Simulation summary

Q: What does r²SCANh give for Cd15Mg8O32PtZn8 (space group C2/m)?
A: The magnetic moment is 0.00 μ_B/atom.

Task: estimate the r²SCAN+rVV10 result for As4S6 (arsenic trisulfide) (space group Fd-3m).
Answer: magnetic moment 0.00 μ_B/atom

Task: estimate the r²SCAN+rVV10 result for Br6Li2Pa (space group P-31m).
Answer: B0 27 GPa

Q: What does r²SCAN give for MgZn3O4 (space group P-43m)?
A: The magnetic moment is 0.00 μ_B/atom.

Task: estimate the r²SCAN result for a (102) slab of Al2CuRu (space group P4/mmm).
Answer: E_surf 1.91 J/m²

Q: What does r²SCAN+rVV10 give for a (11-20) slab of ordered BaSrMg0.5Cd0.5MoO6 (space group R-3)?
A: The E_surf is 1.24 J/m².

Task: estimate the r²SCANh result for AlBaHfP3 (space group Cmcm).
Answer: cell volume per atom 23.2 Å3/atom

Q: What does OFR2 give for HfIr5Ti2 (space group Cmmm)?
A: The cell volume per atom is 15.1 Å3/atom.

Task: estimate the r²SCAN+rVV10 result for a neutral Ge vacancy in Ge4TeSe3 (space group R3m) (Ge-rich).
Answer: formation energy E_f -0.24 eV

Task: estimate the r²SCAN result for Ac3H12Pd4 (space group Im-3m).
Answer: crystallographic density Dx 8.04 g/cm³, decomposition energy ΔEd (compound minus competing phases) 64 meV atom⁻¹, E_coh 3.37 eV atom⁻¹ and electronic density of states at the Fermi level N(EF) 0.20 per eV per atom

Q: What does r²SCAN give for Al4Fe5Mn (space group Pmmm)?
A: The crystallographic density Dx is 5.73 g/cm³, the decomposition energy ΔEd (compound minus competing phases) is 81 meV atom⁻¹, the E_coh is 4.26 eV atom⁻¹ and the electronic density of states at the Fermi level N(EF) is 0.47 per eV per atom.

Task: estimate the r²SCAN+rVV10 result for LiMgNaSe4Sn (space group I-4).
Answer: B0 27 GPa

Task: estimate the HSE06 result for KLiCuPO4 (space group P21).
Answer: cell volume per atom 13.5 Å3/atom

Task: estimate the HSEsol result for BaCd18Se36Zn17 (space group I-4).
Answer: heat of formation -0.80 eV atom⁻¹

Q: What does r²SCAN+U give for a (112) slab of HfLa2NiO6 (space group P21/c)?
A: The IP is 5.64 eV.

Task: estimate the r²SCAN+rVV10 result for a (0001) slab of C6NdSi (space group P6/mmm).
Answer: E_surf 0.25 J/m²